We ran DFT-PBEsol on SrCo2N2 (I4/mcm) and found that its wavenumber of the lowest-lying optical phonon at the Brillouin zone centre (negative if imaginary) is 81.15 cm^-1.
When Sn3Ge4Si5 (Pm) is calculated with hybrid DFT (HSE06), the theoretical largest spacing between adjacent energy levels near the Fermi level is 0.392 eV and the theoretical highest occupied to lowest unoccupied eigenvalue gap is 0.392 eV.
We ran hybrid DFT (HSE06) on the (110) tetragonal Ti2Ru3Ni2Al3 surface (P4mm) (film 6.4 angstroms in thickness) and found that its average DOS within approximately ±0.2 eV of the Fermi level is 0.497 states/eV per atom.
We ran DFT-PBEsol on V_Se⁰ (site 2 of 2) in monoclinic Cd5Zn5S8Se2 (Cm) (relative to the pure elements, supercell of 40 atoms) and found that its E_form is 2.83 eV.
When the (001) pyrite-type GeN2 surface (film 4.7 angstroms in thickness) is calculated with DFT-PBEsol, the surface energy is 1.76 J/m2.
We ran rMS-RPBEl on the (0001) hexagonal Ca3Mg4 surface (P6_3/m) (film 5.4 angstroms in thickness) (remark: doubtful: it includes the strain energy of another functional's geometry) and found that its surface energy is 0.50 J/m2.
We ran DFT-PBEsol on the (001) orthorhombic MoCo2 surface (Cmcm) (film 10.2 angstroms in thickness) and found that its magnetic moment is 0.28 μ_B/atom.
We ran r2SCAN+rVV10 on monoclinic ordered MoSe0.5Te1.5 (Cm) and found that its directionally averaged hole effective mass (harmonic mean) is 1.358 m_e.
When Se_S (site 3 of 5) in a sheet of Mo3S5Te (1/15 substitution) is calculated with DFT (r2SCAN) (remark: doubtful), the CBM depth below vacuum is 3.89 eV.
We ran DFT (r2SCAN) on the (11-20) hexagonal Ru5Pt surface (P-6m2) (film 5.4 angstroms in thickness) and found that its surface energy is 3.23 J/m2.
When BaCu2In (R-3m) is calculated with DFT (r2SCAN), the average DOS within approximately ±0.4 eV of the Fermi level is 0.502 states/eV per atom.
When Pb8Sn4S9BrSe2 (Cm) (far pair) is calculated with hybrid DFT (HSE06), the theoretical largest spacing between adjacent energy levels near the Fermi level is 0.236 eV and the theoretical highest occupied to lowest unoccupied eigenvalue gap is 0.000 eV.
We ran hybrid DFT (HSE06) on the (11-20) hexagonal Nb2CN surface (P-6m2) (film 4.5 angstroms in thickness) and found that its E_vac − EF is 4.00 eV.
We ran PBEsol+DMFT on Li_Ge in L21 MnCo2Ge (1/8 substitution) and found that its maximum long-time d-shell magnetic moment in the paramagnetic phase is 3.371 μ_B and its largest instantaneous d-shell magnetic moment is 3.559 μ_B.
When Te_Br in tetragonal Ba2F2BrI (P4mm) (1/4 substitution) is calculated with DFT (r2SCAN) (remark: doubtful: two programs disagree under PBEsol), the largest on-site spin moment is 0.717 μ_B.
We ran PBEsol+DMFT on cubic Ti4Cu3O12 (Im-3) and found that its maximum long-time d-shell magnetic moment in the paramagnetic phase is 0.267 μ_B and its largest instantaneous d-shell magnetic moment is 0.849 μ_B.